EV93 predicts that Cl at the S position (Cl_{S}) in Sb4SSeTe4 (R3m) (1 of 4 replaced) has a theoretical E_gap (HOMO-LUMO) of 0.000 eV.
HSE predicts that Bi at the Hg position (Bi_{Hg}) in mercury(II) cyanamide (HgCN2) (P2_1/c) (1 of 8 replaced) has a theoretical E_gap (HOMO-LUMO) of 0.000 eV.
r²SCAN predicts that Ga substituting for Al in CuHg2AlSe4 (I-4) (1 in 4) has a theoretical E_gap (HOMO-LUMO) of 0.042 eV.
HSE gives neutral interstitial O (O_{i}) in Sr2BaO (Fd-3m) (32-site supercell) (remark: doubtful: a hybrid seldom loses a moment, so this one has probably kept a false state from its start) a theoretical E_gap (HOMO-LUMO) of 0.133 eV, a cell spin magnetic moment of 0.000 μB and a largest on-site spin moment of 0.440 μB.